DFT results

[rev-vdW-DF2//r2SCAN+rVV10] chlorinated m-HfO₂(-111) with 9.2 Cl/nm², reaction Hf* + 4 Cl* + 3 Hhfac(g) → Hf vacancy + HfCl(hfac)3(g) + 3 HCl(g) at a top Hf atom (originally bonded to 4 O and 3 Cl), 1.31 nm² supercell (remark: r2SCAN+rVV10 missed its lab check on which materials etch; includes the strain of a crowded layer; may include a rearrangement of the surface): energy of the overall reaction per atom removed = -0.02 eV
[ωB97M-V//r2SCAN+rVV10] GaF₃ bulk phase (space group R-3c), etch reaction GaF3(s) + 2 CH3OH(g) → GaF(OCH3)2(g) + 2 HF(g) (remark: only r2SCAN+rVV10 has a lab check's verdict): energy of the overall reaction per atom removed = 3.22 eV
[HSE06-D3(BJ)//r2SCAN+rVV10] α-AlF3(01-12) at its fivefold site, reaction Al* + 3 F* + CH4(g) → Al vacancy + AlF2(CH3)(g) + HF(g) at a top Al atom (originally bonded to 5 F), 1.92 nm² cell (remark: r2SCAN+rVV10 missed its lab check on which materials etch): energy of the overall reaction per atom removed = 6.86 eV
[ωB97M-V//r2SCAN+rVV10] F-covered amorphous Al₂O₃ (7.2 F atoms/nm²), reaction Al* + 3 F* + 2 Sn(acac)2(g) → Al vacancy + AlF(acac)2(g) + 2 SnF(acac)(g) at a top Al atom (originally bonded to 2 O and 2 F), 1.11 nm² supercell (remark: r2SCAN+rVV10 missed its lab check on which materials etch; one patch of a glass that a learned potential made; the surface is metastable, as it has a lower form): energy of the overall reaction per atom removed = 1.68 eV
[ωB97M-V//r2SCAN+rVV10] amorphous AlOF, reaction Al* + 3 F* + NH3(g) → Al vacancy + AlF3(NH3)(g) at a top Al atom (originally bonded to 4 F and 2 O), in a rebuilt form of the surface, 1.39 nm² cell (remark: not checked against measurements; one site of one small amorphous model): energy of the overall reaction per atom removed = 3.60 eV
[RPBE//r2SCAN+rVV10] bulk InF3 (space group R-3c), etch reaction InF3(s) + PMe3(g) → InF3(PMe3)(g) (remark: only r2SCAN+rVV10 has a lab check's verdict): energy of the overall reaction per atom removed = 0.64 eV
[RPBE//r2SCAN+rVV10] fluorinated wurtzite ZnO(10-10), with 11.9 F per nm², reaction Zn* + 2 F* + 2 C2H6(g) → Zn vacancy + Zn(C2H5)2(g) + 2 HF(g) at a top Zn atom (originally bonded to 4 F and 1 O), 1.34 nm² cell (remark: r2SCAN+rVV10 missed its lab check on which materials etch; the surface is metastable, as it has a lower form): energy of the overall reaction per atom removed = 3.36 eV
[r2SCAN+rVV10] F-terminated β-Ga₂O₃(010) (11.6 F/nm²), reaction Ga* + 3 F* + 3 HI(g) → Ga vacancy + GaI3(g) + 3 HF(g) at a top Ga atom (originally bonded to 3 F and 2 O), 1.37 nm² supercell (remark: this method missed its lab check on which materials etch; the surface is metastable, as it has a lower form): energy of the overall reaction per atom removed = 3.25 eV
[RPBE//r2SCAN+rVV10] HfF₄(100) surface with one added formula unit of HfF₄, reaction Hf* + 4 F* + 4 Hhfac(g) → Hf(hfac)4(g) + 4 HF(g) at the added Hf atom (originally bonded to 6 F), 1.52 nm² supercell (remark: r2SCAN+rVV10 missed its lab check on which materials etch): energy of the overall reaction per atom removed = 1.18 eV
[RPBE//r2SCAN+rVV10] CuCl2(001), reaction Cu* + 2 Cl* + Hacac(g) → Cu vacancy + CuCl(acac)(g) + HCl(g) at a top Cu atom (originally bonded to 4 Cl), 1.67 nm² cell (remark: r2SCAN+rVV10 missed its lab check on which materials etch; a lower magnetic state may exist; its electronic state is in doubt): energy of the overall reaction per atom removed = 1.13 eV
[HSE06-D3(BJ)//r2SCAN+rVV10] ZnF₂ bulk phase (space group P42/mnm), etch reaction ZnF2(s) + 2 HBr(g) → ZnBr2(g) + 2 HF(g) (remark: only r2SCAN+rVV10 has a lab check's verdict): energy of the overall reaction per atom removed = 0.75 eV
[r2SCAN+rVV10] fluorinated m-ZrO₂(-111) with 18.0 F/nm², reaction Zr* + 4 F* + 2 Si(CH3)3(OCH3)(g) → Zr vacancy + ZrF2(OCH3)2(g) + 2 SiF(CH3)3(g) at a top Zr atom (originally bonded to already come out onto the surface, 6.4 Å from its site, and has 6 F), for a reconstructed variant of the surface, lateral cell area 1.33 nm² (remark: this method missed its lab check on which materials etch; the surface has many rebuilt forms, and lower ones may exist; the surface is metastable, as it has a lower form): energy of the overall reaction per atom removed = 2.27 eV